Calculated properties

the aqueous conversion of [Ce(C3H2O4)(OH)(H2O)6] (dodecahedral, doublet, ligand bound by 1 carboxyl O) to [Ce(C3H2O4)(OH)(H2O)3] (octahedral, doublet, ligand bound by 2 carboxyl O) (balanced by liquid water; ligand, in any protonation state: malonate) was studied in LC-ωPBE-D3(BJ)/SMD//B3LYP-D4 with no outer waters (remark: not checked against measurements), where its standard Gibbs energy change at 25 °C equals -26.6 kJ/mol.
Within r2SCAN-D4/SMD//B3LYP-D4 with no outer waters, the aqueous conversion of [Ru(C5H10NO2S)(H2O)3]²⁺ (octahedral, doublet, ligand bound by 1 amine N, 1 carboxyl O and 1 thioether S) to [Ru(C5H11NO2S)(OH)(H2O)3]²⁺ (octahedral, doublet, ligand bound by 1 amine N and 1 thioether S, protonated at carboxyl O) (balanced by liquid water; ligand, in any protonation state: L-methioninate) (remark: not checked against measurements) is found to have a standard Gibbs energy change at 25 °C of 25.1 kJ/mol.
the aqueous conversion of [Cd(C3H4N2)(OH)(H2O)4]⁺ (octahedral, singlet, ligand bound by 1 ring N, protonated at ring N) to [Cd(C3H4N2)(OH)(H2O)2]⁺ (tetrahedral, singlet, ligand bound by 1 ring N, protonated at ring N) (balanced by liquid water; ligand, in any protonation state: imidazole) was studied in PBE0-D3(BJ)/SMD//B3LYP-D4 with no outer waters (remark: not checked against measurements), where its standard Gibbs energy change at 25 °C equals -5.6 kJ/mol.
the aqueous conversion of [Ge(H2PO4)(OH)3(H2O)] (trigonal bipyramidal, singlet, ligand bound by 1 phosphoryl O, protonated at phosphoryl O ×2) to [Ge(H2PO4)(OH)3(H2O)2] (octahedral, singlet, ligand bound by 1 phosphoryl O, protonated at phosphoryl O ×2) (balanced by liquid water; ligand, in any protonation state: phosphate) was studied in ωB97M-V/SMD//B3LYP-D4 with no outer waters (remark: not checked against measurements), where its standard Gibbs energy change at 25 °C equals 26.2 kJ/mol.
Within LC-ωPBE-D3(BJ)/SMD//B3LYP-D4 with no outer waters, the aqueous conversion of [Co(C3H5O3)(H2O)5]⁺ (octahedral, quartet, ligand bound by 1 carboxyl O, protonated at alcohol O) to [Co(C3H5O3)(H2O)3]⁺ (trigonal bipyramidal, quartet, ligand bound by 1 alcohol OH and 1 carboxyl O, protonated at coordinated alcohol O) (balanced by liquid water; ligand, in any protonation state: L-lactate) (remark: not checked against measurements) is found to have a standard Gibbs energy change at 25 °C of -2.9 kJ/mol.
the aqueous conversion of [Zn(NCS)(H2O)5]⁺ (octahedral, singlet, ligand bound by 1 N) to [Zn(NCS)(H2O)3]⁺ (tetrahedral, singlet, ligand bound by 1 N) (balanced by liquid water; ligand, in any protonation state: thiocyanate) was studied in LC-ωPBE-D3(BJ)/SMD//B3LYP-D4 with no outer waters (remark: not checked against measurements), where its standard Gibbs energy change at 25 °C equals 1.1 kJ/mol.
Within ωB97M-V/SMD//B3LYP-D4 with no outer waters, the aqueous conversion of [Sn(NH3)2(OH)(H2O)]⁺ (distorted seesaw, singlet) to [Sn(NH3)2(OH)]⁺ (trigonal pyramidal, singlet) (balanced by liquid water) (remark: not checked against measurements) is found to have a standard Gibbs energy change at 25 °C of -7.2 kJ/mol.
Within ωB97M-V/SMD//B3LYP-D4 with no outer waters, the aqueous-phase transformation of octahedral [SnCl2(OH)3(H2O)]⁻ (S = 0) into trigonal bipyramidal [SnCl2(OH)3]⁻ (S = 0) (balanced by liquid water) (remark: not checked against measurements) is found to have a standard Gibbs energy change at 25 °C of -0.9 kJ/mol.
Within ωB97M-V/SMD//B3LYP-D4 with no outer waters, the aqueous conversion of [Hf(SO4)(OH)2(H2O)3] (distorted octahedral, singlet, ligand bound by 1 sulfuryl O) to [Hf(SO4)(OH)2(H2O)4] (dodecahedral, singlet, ligand bound by 2 sulfuryl O) (balanced by liquid water; ligand, in any protonation state: sulfate) (remark: not checked against measurements) is found to have a standard Gibbs energy change at 25 °C of 11.5 kJ/mol.
Within r2SCAN-D4/SMD//B3LYP-D4 with no outer waters, the aqueous conversion of [VO2(C6H5O2)(OH)]⁻ (tetrahedral, singlet, ligand bound by 1 phenolic O, protonated at phenolic O) to [VO(C6H4O2)(OH)2(H2O)]⁻ (octahedral, singlet, ligand bound by 2 phenolic O) (balanced by liquid water; ligand, in any protonation state: catecholate) (remark: not checked against measurements) is found to have a standard Gibbs energy change at 25 °C of 3.6 kJ/mol.
the aqueous conversion of [Bi(CH3N5)(OH)(H2O)5]²⁺ (distorted pentagonal bipyramidal, singlet, ligand bound by 1 ring N, protonated at ring N) to [Bi(CH3N5)(OH)(H2O)3]²⁺ (square pyramidal, singlet, ligand bound by 1 ring N, protonated at ring N) (balanced by liquid water; ligand, in any protonation state: 5-aminotetrazolate) was studied in r2SCAN-D4/SMD//B3LYP-D4 with no outer waters (remark: not checked against measurements), where its standard Gibbs energy change at 25 °C equals -2.2 kJ/mol.
the aqueous conversion of [Ni(C2H4N4)(OH)(H2O)4]⁺ (octahedral, triplet, ligand bound by 1 ring N, protonated at ring N) to [Ni(C2H3N4)(H2O)5]⁺ (octahedral, triplet, ligand bound by 1 ring N) (balanced by liquid water; ligand, in any protonation state: 3-amino-1,2,4-triazole) was studied in PBE0-D3(BJ)/SMD//B3LYP-D4 with no outer waters (remark: not checked against measurements), where its standard Gibbs energy change at 25 °C equals -2.2 kJ/mol.
Within ωB97M-V/SMD//B3LYP-D4 with no outer waters, the aqueous conversion of [Ga(C4H4O4)(H2O)5]⁺ (octahedral, singlet, ligand bound by 1 carboxyl O) to [Ga(C4H5O4)(OH)(H2O)4]⁺ (octahedral, singlet, ligand bound by 1 carboxyl O, protonated at carboxyl O) (balanced by liquid water; ligand, in any protonation state: succinate) (remark: not checked against measurements) is found to have a standard Gibbs energy change at 25 °C of -10.7 kJ/mol.
Within PBE0-D3(BJ)/SMD//B3LYP-D4 with no outer waters, the aqueous conversion of [NbO(C2H4NO2)(OH)2(H2O)] (distorted octahedral, singlet, ligand bound by 1 amine N and 1 carboxyl O) to [NbO(C2H4NO2)(OH)2] (square pyramidal, singlet, ligand bound by 1 amine N and 1 carboxyl O) (balanced by liquid water; ligand, in any protonation state: glycinate) (remark: not checked against measurements) is found to have a standard Gibbs energy change at 25 °C of 5.1 kJ/mol.
Within ωB97M-V/SMD//B3LYP-D4 with 12 explicit outer waters and a learned potential's vibrations, the aqueous conversion of [Pb(HO2)(H2O)5]⁺ (pentagonal pyramidal, singlet, ligand bound by 1 O, protonated at O) to [Pb(HO2)(H2O)3]⁺ (seesaw, singlet, ligand bound by 1 O, protonated at O) (balanced by liquid water; ligand, in any protonation state: peroxide) (remark: not checked against measurements; unsure by about 10 kJ/mol) is found to have a standard Gibbs energy change at 25 °C of 0.0 kJ/mol.
the aqueous conversion of [VOCl(OH)(H2O)3]⁺ (distorted octahedral, singlet) to [VOCl(OH)(H2O)2]⁺ (square pyramidal, singlet) (balanced by liquid water) was studied in LC-ωPBE-D3(BJ)/SMD//B3LYP-D4 with no outer waters (remark: not checked against measurements), where its standard Gibbs energy change at 25 °C equals 14.9 kJ/mol.